Computed values

Compound  Space group  Functional  Volume [Å³/atom]
Hg5SnSe5Te  Pmm2, no. 25  PBEsol+D3  31.1